First-principles data

## amorphous InGaZnO4, O atom (bonded to 1 In, 1 Ga and 1 Zn at 1.83 to 2.18 Å), defect-free, quenched sample 4
r2SCAN results
remark: such values missed their lab check; a learned potential made the glass
¹⁷O C_Q: 5.27 MHz
quadrupole asymmetry parameter η: 0.13

## In-Ga-Zn oxide (amorphous, 5:1:3 metal atomic ratio), O atom (bonded to 2 In and 1 Ga at 1.82 to 2.20 Å), pristine, quenched model 2
HSE06 on r2SCAN geometries results
remark: such values missed their lab check; a learned potential made the glass; the sign means little, as η is near 1
¹⁷O C_Q: -4.75 MHz